{"compound": "interstitial H near the interface of Al2O3 on In-terminated InAs(001)", "system": "0.1 Å into the amorphous Al2O3 from interface 2, the lower cation-terminated (001) face of InAs against Al2O3, bonded to 1 O at charge +1, bonded to 1 O at charge -1", "method": "HSE06 hybrid DFT", "remark": "one site in one model; shallow levels aren't counted; includes a wider rearrangement of the stack", "sole stable charge state within the InAs band gap [e]": 1}